Simulation summary

| Crystal | Case | Method | d_min(F_ads···Ru_surf), nonbonded [angstrom] | Largest Δd(Mo-F) on adsorption [angstrom] |
|---|---|---|---|---|
| MoF6 on (1×1)-H/Ru(0001), H at fcc sites | coverage 0.99 per nm², intact | r²SCAN+rVV10 | 3.20 | 0.030 |